Simulation summary

Crystal	Space group	System	Functional	Remark	Result
HfZrO<sub>4</sub>	Pc	N<sub>i</sub>, atomically ordered alloy, global-minimum geometry for each charge state q	DD-r²SCAN	the same atoms are lower as another defect; not checked against measurements	lowest of the three principal elastic dipole components, charge -3, Fermi level pinned to the VBM (positive = lattice dilation) 6.5 eV; middle of the three eigenvalues of the elastic dipole P, charge state q = -3, Fermi level pinned at the VBM, P > 0 for expansion 17.2 eV; elastic dipole tensor, max. principal value (q = -3, E<sub>F</sub> at VBM, > 0 for expansion) 27.3 eV
cubic BAs	F-43m	Cl<sub>i</sub>, at the global minimum of its migration energy profile	r2SCAN	not checked against measurements	lowest of the three principal elastic dipole components, charge +1, Fermi level pinned to the VBM (positive = lattice dilation) 8.5 eV; middle of the three eigenvalues of the elastic dipole P, charge state q = +1, Fermi level pinned at the VBM, P > 0 for expansion 12.0 eV; elastic dipole tensor, max. principal value (q = +1, E<sub>F</sub> at VBM, > 0 for expansion) 44.3 eV
β-Si3N4	P63/m	Ag on Si's site, in its lowest form at each charge	HSE06	the supercell may bias an open shell's anisotropy; not checked against measurements	lowest of the three principal elastic dipole components, charge -1, Fermi level pinned to the VBM (positive = lattice dilation) 13.1 eV; middle of the three eigenvalues of the elastic dipole P, charge state q = -1, Fermi level pinned at the VBM, P > 0 for expansion 20.5 eV; elastic dipole tensor, max. principal value (q = -1, E<sub>F</sub> at VBM, > 0 for expansion) 28.1 eV
ZrSiO4	I41/amd	Cl on O's site next to a vacancy of O, in the lowest form on its migration path	HSE06	not checked against measurements	lowest of the three principal elastic dipole components, charge +3, Fermi level pinned to the VBM (positive = lattice dilation) 4.6 eV; middle of the three eigenvalues of the elastic dipole P, charge state q = +3, Fermi level pinned at the VBM, P > 0 for expansion 16.2 eV; elastic dipole tensor, max. principal value (q = +3, E<sub>F</sub> at VBM, > 0 for expansion) 22.2 eV
β-Ga2O3	C2/m	Hf on Ga's site next to a vacancy of Ga, in the lowest form on its migration path	HSE06	depends on the cell's size; not checked against measurements	lowest of the three principal elastic dipole components, charge -2, Fermi level pinned to the VBM (positive = lattice dilation) 1.8 eV; middle of the three eigenvalues of the elastic dipole P, charge state q = -2, Fermi level pinned at the VBM, P > 0 for expansion 10.0 eV; elastic dipole tensor, max. principal value (q = -2, E<sub>F</sub> at VBM, > 0 for expansion) 18.4 eV
cubic Y2O3	Ia-3	interstitial O, in its lowest form at each charge	DD-r²SCAN	not checked against measurements	lowest of the three principal elastic dipole components, charge -2, Fermi level pinned to the VBM (positive = lattice dilation) 8.5 eV; middle of the three eigenvalues of the elastic dipole P, charge state q = -2, Fermi level pinned at the VBM, P > 0 for expansion 11.5 eV; elastic dipole tensor, max. principal value (q = -2, E<sub>F</sub> at VBM, > 0 for expansion) 11.5 eV
monoclinic ZrO2	P21/c	interstitial H next to interstitial O, in its lowest form at each charge	r2SCAN	not checked against measurements	lowest of the three principal elastic dipole components, charge -1, Fermi level pinned to the VBM (positive = lattice dilation) 3.4 eV; middle of the three eigenvalues of the elastic dipole P, charge state q = -1, Fermi level pinned at the VBM, P > 0 for expansion 5.6 eV; elastic dipole tensor, max. principal value (q = -1, E<sub>F</sub> at VBM, > 0 for expansion) 10.0 eV
α-Al<sub>2</sub>O<sub>3</sub>	R-3c	(C<sub>O</sub>–H<sub>i</sub>) defect complex, minimum-energy configuration at every charge state	r2SCAN	the supercell may bias an open shell's anisotropy; not checked against measurements	minimum principal component of the elastic dipole tensor for q = 0 (positive = expansive) 5.3 eV; intermediate principal elastic dipole component, charge 0 (sign convention: positive = expansive) 6.4 eV; maximum eigenvalue of the elastic dipole tensor P<sub>ij</sub> for q = 0 (positive = expansive) 19.0 eV
4H-SiC	P6<sub>3</sub>mc	Zn<sub>Si</sub>, minimum-energy configuration at every charge state	r2SCAN	not checked against measurements	lowest of the three principal elastic dipole components, charge -1, Fermi level pinned to the VBM (positive = lattice dilation) 1.0 eV; middle of the three eigenvalues of the elastic dipole P, charge state q = -1, Fermi level pinned at the VBM, P > 0 for expansion 7.8 eV; elastic dipole tensor, max. principal value (q = -1, E<sub>F</sub> at VBM, > 0 for expansion) 12.4 eV
L12 Al<sub>3</sub>Sc	-	Si<sub>Sc</sub>	RPBE	not checked against measurements	lowest eigenvalue of the elastic dipole tensor (positive for lattice expansion) -0.7 eV; P<sub>2</sub>, elastic dipole tensor eigenvalue with P<sub>1</sub> ≤ P<sub>2</sub> ≤ P<sub>3</sub> (positive for expansion) 0.0 eV; largest eigenvalue of the defect force-dipole tensor (positive when the defect expands the lattice) 0.0 eV
Ge	-	(F<sub>i</sub>–O<sub>i</sub>) defect complex, minimum-energy configuration at every charge state	DD-r²SCAN	-	lowest of the three principal elastic dipole components, charge +1, Fermi level pinned to the VBM (positive = lattice dilation) 7.6 eV; middle of the three eigenvalues of the elastic dipole P, charge state q = +1, Fermi level pinned at the VBM, P > 0 for expansion 12.2 eV; elastic dipole tensor, max. principal value (q = +1, E<sub>F</sub> at VBM, > 0 for expansion) 15.4 eV
khatyrkite (CuAl<sub>2</sub>)	-	Re<sub>Cu</sub>	RPBE	not checked against measurements	lowest eigenvalue of the elastic dipole tensor (positive for lattice expansion) 2.5 eV; P<sub>2</sub>, elastic dipole tensor eigenvalue with P<sub>1</sub> ≤ P<sub>2</sub> ≤ P<sub>3</sub> (positive for expansion) 4.1 eV; largest eigenvalue of the defect force-dipole tensor (positive when the defect expands the lattice) 4.1 eV
Ru	-	Mg<sub>Ru</sub>	r2SCAN	the same calculation in PBEsol missed its lab check	lowest eigenvalue of the elastic dipole tensor (positive for lattice expansion) 3.6 eV; P<sub>2</sub>, elastic dipole tensor eigenvalue with P<sub>1</sub> ≤ P<sub>2</sub> ≤ P<sub>3</sub> (positive for expansion) 3.6 eV; largest eigenvalue of the defect force-dipole tensor (positive when the defect expands the lattice) 8.3 eV
monoclinic HfO2	P21/c	P on O's site, in its lowest form at each charge	HSE06	not checked against measurements	lowest of the three principal elastic dipole components, charge +1, Fermi level pinned to the VBM (positive = lattice dilation) 4.1 eV; middle of the three eigenvalues of the elastic dipole P, charge state q = +1, Fermi level pinned at the VBM, P > 0 for expansion 12.0 eV; elastic dipole tensor, max. principal value (q = +1, E<sub>F</sub> at VBM, > 0 for expansion) 19.3 eV
wurtzite AlN	P63mc	Ga on Al's site next to a vacancy of N, in its lowest form at each charge	DD-r²SCAN	not checked against measurements	lowest of the three principal elastic dipole components, charge +1, Fermi level pinned to the VBM (positive = lattice dilation) -4.1 eV; middle of the three eigenvalues of the elastic dipole P, charge state q = +1, Fermi level pinned at the VBM, P > 0 for expansion -2.0 eV; elastic dipole tensor, max. principal value (q = +1, E<sub>F</sub> at VBM, > 0 for expansion) 7.7 eV
diamond cubic Si	Fd-3m	Cu on Si's site, in its lowest form at each charge	r2SCAN	-	lowest of the three principal elastic dipole components, charge -2, Fermi level pinned to the VBM (positive = lattice dilation) -6.7 eV; middle of the three eigenvalues of the elastic dipole P, charge state q = -2, Fermi level pinned at the VBM, P > 0 for expansion -0.3 eV; elastic dipole tensor, max. principal value (q = -2, E<sub>F</sub> at VBM, > 0 for expansion) -0.3 eV
HfSiO4	I41/amd	Cu on Hf's site, in its lowest form at each charge	r2SCAN	the supercell may bias an open shell's anisotropy; not checked against measurements	lowest of the three principal elastic dipole components, charge -1, Fermi level pinned to the VBM (positive = lattice dilation) -5.2 eV; middle of the three eigenvalues of the elastic dipole P, charge state q = -1, Fermi level pinned at the VBM, P > 0 for expansion -4.2 eV; elastic dipole tensor, max. principal value (q = -1, E<sub>F</sub> at VBM, > 0 for expansion) 5.3 eV
anatase TiO2	I41/amd	F on O's site next to Mg on Ti's site, in its lowest form at each charge	r2SCAN	not checked against measurements	lowest of the three principal elastic dipole components, charge -1, Fermi level pinned to the VBM (positive = lattice dilation) 1.8 eV; middle of the three eigenvalues of the elastic dipole P, charge state q = -1, Fermi level pinned at the VBM, P > 0 for expansion 6.2 eV; elastic dipole tensor, max. principal value (q = -1, E<sub>F</sub> at VBM, > 0 for expansion) 9.3 eV
C54-TiSi<sub>2</sub>	-	Mg<sub>Ti</sub>	RPBE	not checked against measurements	lowest eigenvalue of the elastic dipole tensor (positive for lattice expansion) 2.6 eV; P<sub>2</sub>, elastic dipole tensor eigenvalue with P<sub>1</sub> ≤ P<sub>2</sub> ≤ P<sub>3</sub> (positive for expansion) 4.7 eV; largest eigenvalue of the defect force-dipole tensor (positive when the defect expands the lattice) 8.6 eV
InGaZnO<sub>4</sub>	P2/m	(Al<sub>Ga</sub>–N<sub>O</sub>) defect complex, ordered cations, ground-state configuration in each charge state	r2SCAN	the pair may not be bound; not checked against measurements	lowest of the three principal elastic dipole components, charge -1, Fermi level pinned to the VBM (positive = lattice dilation) -3.4 eV; middle of the three eigenvalues of the elastic dipole P, charge state q = -1, Fermi level pinned at the VBM, P > 0 for expansion -2.6 eV; elastic dipole tensor, max. principal value (q = -1, E<sub>F</sub> at VBM, > 0 for expansion) -0.7 eV
bixbyite In2O3	Ia-3	Hf on In's site, in its lowest form at each charge	r2SCAN	not checked against measurements	lowest of the three principal elastic dipole components, charge +1, Fermi level pinned to the VBM (positive = lattice dilation) -1.7 eV; middle of the three eigenvalues of the elastic dipole P, charge state q = +1, Fermi level pinned at the VBM, P > 0 for expansion -1.2 eV; elastic dipole tensor, max. principal value (q = +1, E<sub>F</sub> at VBM, > 0 for expansion) -0.8 eV
GaN	-	(O<sub>N</sub>–N<sub>i</sub>) defect complex, minimum-energy configuration at every charge state	HSE06	not checked against measurements	minimum principal component of the elastic dipole tensor for q = 0 (positive = expansive) 7.0 eV; intermediate principal elastic dipole component, charge 0 (sign convention: positive = expansive) 12.5 eV; maximum eigenvalue of the elastic dipole tensor P<sub>ij</sub> for q = 0 (positive = expansive) 19.2 eV
cassiterite (SnO<sub>2</sub>)	-	F<sub>i</sub>, at the global minimum of its migration energy profile	PBEsol	a rival form or path lies close; not checked against measurements	lowest of the three principal elastic dipole components, charge +1, Fermi level pinned to the VBM (positive = lattice dilation) 5.4 eV; middle of the three eigenvalues of the elastic dipole P, charge state q = +1, Fermi level pinned at the VBM, P > 0 for expansion 5.8 eV; elastic dipole tensor, max. principal value (q = +1, E<sub>F</sub> at VBM, > 0 for expansion) 14.7 eV
GaP	-	(O<sub>P</sub>–v<sub>Ga</sub>) defect complex, minimum-energy configuration at every charge state	HSE06	not checked against measurements	lowest of the three principal elastic dipole components, charge -1, Fermi level pinned to the VBM (positive = lattice dilation) -18.8 eV; middle of the three eigenvalues of the elastic dipole P, charge state q = -1, Fermi level pinned at the VBM, P > 0 for expansion -13.5 eV; elastic dipole tensor, max. principal value (q = -1, E<sub>F</sub> at VBM, > 0 for expansion) -4.6 eV